{"formula": "Mn(MeCp)(CO)3 adsorbed on α-cristobalite SiO2(101) with 4.9 single silanols per nm²", "case": "coverage 0.61 × 10¹⁴ cm⁻², molecular state", "xc": "RPBE-D3//r2SCAN+rVV10", "remark": "the same calculation in r2SCAN+rVV10 missed its lab check", "adsorption energy E_ads (negative = exothermic) [eV]": -0.65}